First-principles data

YMoN3 (C2/c), (001) surface, ending in N over 2 N | DFT (r2SCAN) | shift of the outer N atoms toward the vacuum, relative to the slab midplane: -0.42 angstrom
Tb2S3 (Pnma), neutral Tb vacancy, site 4c at 0.01 0.25 0.19, Tb-rich | DFT (r2SCAN) | E_f (unrelaxed): 9.35 eV
BiO3Sr(010) surface (P2_1/c), O termination above O and SrO | DFT (r2SCAN) | surface energy σ: 0.75 J/m²
La3SnO2 (I4/mmm), (001) surface, ending in O over 2 La | DFT (r2SCAN) | work function Φ: 1.56 eV
Sn5TeSe4 (I4), (130) surface, ending in Sn5TeSe4 over Sn5TeSe4 | r2SCAN+rVV10 | surface energy σ: 0.29 J/m²
ordered In0.25Al0.75Sb (P-43m), In antisite on the Al site (In_{Al}), in the growth environment that most promotes this defect | r2SCAN+rVV10 with HSE06 band edges | formation energy (E_F = E_g/2): -0.01 eV
C3Sc4 (I-43d), Sc diffusion via vacancies, ion charge: 3, path: the easiest that leads in all three directions | r2SCAN on a learned potential's paths | energy barrier for 3D migration: 0.98 eV
wurtzite GaN, N-site S (S_{N}) | hybrid DFT (HSE06) (remark: further charges may be stable) | transition level ε(1+/0) measured down from the CBM: 0.03 eV; vs experiment: GaN (P63mc): defect level below the conduction band 48 meV (for S, donor, ion-implanted)
NiYb(210) surface (Pnma), Ni termination above Yb | DFT (r2SCAN) | magnetization integrated within the sphere around each topmost Yb atom: 0.25 μ_B
ordered In0.25Al0.75As(110) surface (P-43m), As termination above 2 Al and, on the other side, InAlAs2 termination above As | DFT (r2SCAN) | mean surface excess energy per unit area: 0.76 J/m² | bulk CBM minus lowest unoccupied surface-state energy: 0.50 eV | mean tensile surface stress τ (in-plane average): 0.6 N/m
β-N4Si3, vacancy–C defect pair (V_{Si}–C_{Si}) | hybrid DFT (HSE06) (remark: some electrons of C_Si–v_Si(-6) may be the host's own; C_Si–v_Si(-6) may not be converged; C_Si–v_Si can rearrange into a lower defect; v_Si(-4) may not be converged; v_Si can rearrange into a lower defect) | E_bind for C_{Si}′′ + V_{Si}′′′′ ⇌ (C_{Si}–V_{Si})′′′′′′ (energy cost of separating the pair): -1.19 eV
Sc2InSe (P63/mmc), (0001) surface, ending in half a plane of Se over Sc | DFT (r2SCAN) | work function Φ: 4.54 eV
GaF3 (R-3c), Al on Ga's site, in the growth that favours it most | r2SCAN with HSE06 band edges | formation energy (E_F = E_g/2): -0.07 eV
Ba2MoO6Sr(31-1) surface (C2/m), O termination above O and O, from the bulk band edges | hybrid DFT (HSE06) | electron affinity: 2.89 eV
AlCuSSe(010) surface (Cc), Cu termination above AlSeS, from the bulk band edges | DFT (r2SCAN) | electron affinity: 3.61 eV
Cu2HgIn2S5 (Cm), Li on Hg's site | r2SCAN with HSE06 band edges | N_unpaired (q = 0): 1 | N_unpaired (q = -1): 0.00